Relaxed structures from a DFT study of these cases:
- perovskite BaTiO3 with 3 La for Ba and 3 Al for Ti in 8 formula units; one quasi-random cell, stress-free
- perovskite LaAlO3; stress-free

They can include metastable forms, forms that only their symmetry keeps from distorting, and reference structures, such as a clean host or a free molecule. Many lattices were held, and may come from another functional. Learned potentials proposed many of the starting structures, and made any amorphous part.

A crystal, started in the perovskite structure (Al3Ba5La3Ti5O24), relaxed in PBEsol with the lattice free:
{"group": "Cm", "cell": {"a": 11.06, "b": 11.058, "c": 7.792, "beta": 90.01}, "sites": [["Al", "2a", 0.2494, 0.5, 0.749], ["Al", "4b", 0.4995, 0.2493, 0.7481], ["Ba", "2a", 0.0018, 0.5, 0.9942], ["Ba", "2a", 0.4972, 0.5, 0.9915], ["Ba", "2a", 0.4981, 0.5, 0.5061], ["Ba", "4b", 0.2498, 0.2518, 0.9959], ["La", "2a", 0.004, 0.5, 0.5118], ["La", "4b", 0.2509, 0.2562, 0.5158], ["O", "2a", 0.2441, 0.5, 0.5024], ["O", "2a", 0.2486, 0.5, 0.0008], ["O", "2a", 0.2504, 0, 0.9999], ["O", "2a", 0.2548, 0, 0.5], ["O", "4b", 0.1234, 0.3765, 0.2649], ["O", "4b", 0.1237, 0.3757, 0.7337], ["O", "4b", 0.1275, 0.1279, 0.2593], ["O", "4b", 0.1282, 0.1296, 0.7404], ["O", "4b", 0.3699, 0.37, 0.7399], ["O", "4b", 0.3703, 0.3716, 0.2608], ["O", "4b", 0.3753, 0.1236, 0.2619], ["O", "4b", 0.3766, 0.1245, 0.7358], ["O", "4b", 0.4987, 0.2445, 0.5017], ["O", "4b", 0.4999, 0.2492, 0.0005], ["Ti", "2a", 0.2495, 0, 0.7501], ["Ti", "2a", 0.25, 0.5, 0.2501], ["Ti", "2a", 0.2509, 0, 0.2541], ["Ti", "4b", 0.0004, 0.2505, 0.2514]]}

A crystal, started in the perovskite structure (Al3Ba5La3Ti5O24), relaxed in r2SCAN+rVV10 with the lattice free:
{"group": "Cm", "cell": {"a": 11.087, "b": 11.086, "c": 7.809, "beta": 90.02}, "sites": [["Al", "2a", 0.2495, 0.5, 0.7487], ["Al", "4b", 0.4994, 0.2494, 0.748], ["Ba", "2a", 0.0018, 0.5, 0.9941], ["Ba", "2a", 0.4971, 0.5, 0.9916], ["Ba", "2a", 0.498, 0.5, 0.5063], ["Ba", "4b", 0.2497, 0.2519, 0.9956], ["La", "2a", 0.0039, 0.5, 0.5122], ["La", "4b", 0.2506, 0.256, 0.5157], ["O", "2a", 0.2441, 0.5, 0.5026], ["O", "2a", 0.2487, 0.5, 0.0004], ["O", "2a", 0.2506, 0, 0], ["O", "2a", 0.2546, 0, 0.5001], ["O", "4b", 0.1236, 0.3763, 0.2644], ["O", "4b", 0.1237, 0.3757, 0.7345], ["O", "4b", 0.1277, 0.1279, 0.2591], ["O", "4b", 0.1279, 0.1296, 0.7409], ["O", "4b", 0.3701, 0.3702, 0.7401], ["O", "4b", 0.3706, 0.3718, 0.2604], ["O", "4b", 0.3754, 0.1236, 0.2623], ["O", "4b", 0.3766, 0.1248, 0.7361], ["O", "4b", 0.4992, 0.2447, 0.502], ["O", "4b", 0.4998, 0.2492, 0.0001], ["Ti", "2a", 0.2493, 0, 0.7502], ["Ti", "2a", 0.2499, 0.5, 0.2496], ["Ti", "2a", 0.2507, 0, 0.254], ["Ti", "4b", 0.0003, 0.2505, 0.251]]}

A crystal, started in the perovskite structure (Al3Ba5La3Ti5O24), relaxed in LDA with the lattice free:
{"group": "Cm", "cell": {"a": 10.969, "b": 10.967, "c": 7.728, "beta": 90.01}, "sites": [["Al", "2a", 0.2494, 0.5, 0.749], ["Al", "4b", 0.4995, 0.2494, 0.7483], ["Ba", "2a", 0.0018, 0.5, 0.9939], ["Ba", "2a", 0.4971, 0.5, 0.9914], ["Ba", "2a", 0.4979, 0.5, 0.5061], ["Ba", "4b", 0.2497, 0.2519, 0.9956], ["La", "2a", 0.0035, 0.5, 0.5111], ["La", "4b", 0.2504, 0.2558, 0.5147], ["O", "2a", 0.2442, 0.5, 0.5024], ["O", "2a", 0.2487, 0.5, 0.0006], ["O", "2a", 0.2506, 0, 0.0006], ["O", "2a", 0.255, 0, 0.5003], ["O", "4b", 0.1237, 0.3764, 0.2648], ["O", "4b", 0.1237, 0.3757, 0.7342], ["O", "4b", 0.128, 0.128, 0.2596], ["O", "4b", 0.128, 0.1295, 0.7409], ["O", "4b", 0.3701, 0.3701, 0.7402], ["O", "4b", 0.3706, 0.3715, 0.2607], ["O", "4b", 0.3757, 0.1236, 0.2626], ["O", "4b", 0.3766, 0.1247, 0.7361], ["O", "4b", 0.4992, 0.2446, 0.502], ["O", "4b", 0.4999, 0.2493, 0.0004], ["Ti", "2a", 0.2495, 0, 0.7495], ["Ti", "2a", 0.2496, 0.5, 0.25], ["Ti", "2a", 0.2502, 0, 0.253], ["Ti", "4b", 0.4999, 0.2495, 0.2511]]}
